DFT results

Crystal	System	Theory	Remark	⁴⁷Ti Fermi contact term a_iso [MHz]	A_dip(⁴⁷Ti) (A∥ = A_iso + 2A_dip) [MHz]
rutile (titania)	Pt_Ti, charge +2, spin 1, about C1 symmetry, nucleus: Ti with 6 O at 1.81 to 2.14 Å, 2.14 Å from the atom with the most spin, mean of 2 alike	PBEsol on HSE06 geometries	hardly checked against measurements for such a metal	1.01	-0.08